First-principles data

| formula | case | method | remark | thermochemical threshold Eth(0 K) [eV] |
|---|---|---|---|---|
| the gas-phase dissociative ionization e⁻ + Zr(NHtBu)(OMe)3 → Zr(NHtBu)(OMe)2 + OCH3⁺ (rearranged) + 2 e⁻ | - | PBE0-D3(BJ)//ωB97X-D3(BJ) | not checked against measurements | 12.02 |
| gas-phase ion-pair formation e⁻ + PMe2(OiPr) → PMe2⁻ + OiPr⁺ (rearranged) + e⁻ | - | CCSD(T)//ωB97X-D3(BJ) | not checked against measurements | 8.78 |
| gas-phase dissociative electron attachment e⁻ + GaCl2(iPr-amd) → GaCl2 + iPr-amd⁻ | iPr-amd: N,N'-diisopropylacetamidinato | PBE0-D3(BJ)//ωB97X-D3(BJ) | not checked against measurements | 2.38 |
| gas-phase dissociative ionization e⁻ + SnCl3(NHMe) → SnCl3 + NHMe⁺ (rearranged) + 2 e⁻ | - | CCSD(T)//ωB97X-D3(BJ) | not checked against measurements | 8.81 |
| gas-phase dissociative ionization e⁻ + SeMe(OSiMe3) → Se(OSiMe3) + CH3⁺ + 2 e⁻ | - | r2SCAN-D4//ωB97X-D3(BJ) | not checked against measurements | 12.53 |
| gas-phase dissociative electron attachment e⁻ + Sb(NEtMe)2(OH) → Sb(NEtMe)(OH) + NEtMe⁻ | - | PBE0-D3(BJ)//ωB97X-D3(BJ) | not checked against measurements | 1.80 |
| the gas-phase dissociative ionization e⁻ + TiH(iPr)3 → TiH(iPr)2 + iPr⁺ + 2 e⁻ | - | ωB97M-V//ωB97X-D3(BJ) | not checked against measurements | 9.49 |
| gas-phase dissociative ionization e⁻ + SiCl3(OtBu) → SiCl2(OtBu) + Cl⁺ + 2 e⁻ | - | CCSD(T)//ωB97X-D3(BJ) | not checked against measurements | 17.72 |
| gas-phase ion-pair formation e⁻ + MoCl3(NMe2) → MoCl3⁻ + NMe2⁺ (rearranged) + e⁻ | - | CCSD(T)//ωB97X-D3(BJ) | not checked against measurements | 6.23 |
| gas-phase electron-impact dissociative ionization of BF3·THF to neutral BF3 + THF⁺, with 2 electrons outgoing | thf: tetrahydrofuran | CCSD(T)//ωB97X-D3(BJ) | not checked against measurements | 10.14 |
| gas-phase dissociative ionization e⁻ + As(NHMe)3 → As(NHMe)2 + NHMe⁺ (rearranged) + 2 e⁻ | - | r2SCAN-D4//ωB97X-D3(BJ) | not checked against measurements | 8.70 |
| gas-phase ion-pair formation e⁻ + MgH(NMe2) → MgH⁻ + NMe2⁺ (rearranged) + e⁻ | - | B2GP-PLYP-D3(BJ)//ωB97X-D3(BJ) | not checked against measurements | 7.95 |
| gas-phase dissociative ionization e⁻ + ZnMe(NC4H8) → Zn(NC4H8)⁺ + CH3 + 2 e⁻ | ligand: pyrrolidino | CCSD(T)//ωB97X-D3(BJ) | not checked against measurements | 10.45 |
| the gas-phase ion-pair formation e⁻ + PtHMe(cod) → PtH(cod)⁺ + CH3⁻ + e⁻ | cod: 1,5-cyclooctadiene | B2GP-PLYP-D3(BJ)//ωB97X-D3(BJ) | not checked against measurements | 9.20 |
| gas-phase dissociative electron attachment e⁻ + InCl3(OMe2) → InCl2(OMe2)⁻ + Cl | - | CCSD(T)//ωB97X-D3(BJ) | not checked against measurements | 1.13 |
| the gas-phase ion-pair formation e⁻ + BMe3(thf) → BMe2(thf)⁺ + CH3⁻ + e⁻ | thf: tetrahydrofuran | r2SCAN-D4//ωB97X-D3(BJ) | not checked against measurements | 7.95 |
| the gas-phase ion-pair formation e⁻ + CrO2(OH)(OiPr) → CrO(OH)(OiPr)⁺ + O⁻ + e⁻ | - | B2GP-PLYP-D3(BJ)//ωB97X-D3(BJ) | not checked against measurements; the double hybrid and the other functionals disagree; spin-contaminated | 14.02 |
| gas-phase dissociative ionization e⁻ + WO2(NEt2)2 → WO(NEt2)2 + O⁺ + 2 e⁻ | - | B2GP-PLYP-D3(BJ)//ωB97X-D3(BJ) | not checked against measurements | 20.98 |
| the gas-phase ion-pair formation e⁻ + ScCl2(NHtBu) → ScCl(NHtBu)⁺ + Cl⁻ + e⁻ | - | CCSD(T)//ωB97X-D3(BJ) | not checked against measurements | 7.63 |
| gas-phase dissociative ionization e⁻ + Zr(OMe)4(NHMe2) → Zr(OMe)3(NHMe2)⁺ + OCH3 + 2 e⁻ | - | B2GP-PLYP-D3(BJ)//ωB97X-D3(BJ) | not checked against measurements | 8.95 |
| gas-phase ion-pair formation e⁻ + NiMe2(tmeda) → NiMe2⁻ + tmeda⁺ + e⁻ | tmeda: tetramethylethylenediamine | ωB97M-V//ωB97X-D3(BJ) | not checked against measurements | 7.31 |
| the gas-phase dissociative electron attachment e⁻ + Cu(acac)(NMe3) → Cu(NMe3)⁻ (as loosely held pieces) + acac | acac: acetylacetonato | ωB97M-V//ωB97X-D3(BJ) | not checked against measurements | 3.43 |
| gas-phase dissociative electron attachment e⁻ + MoOCl(OiPr) → MoO(OiPr) + Cl⁻ | - | CCSD(T)//ωB97X-D3(BJ) | not checked against measurements; some of this molecule's thresholds have a large triples correction | 0.78 |
| the gas-phase dissociative ionization e⁻ + MnCp(CO)(SMe2) → Mn(CO)(SMe2) + Cp⁺ + 2 e⁻ | - | B2GP-PLYP-D3(BJ)//ωB97X-D3(BJ) | not checked against measurements; spin-contaminated | 12.21 |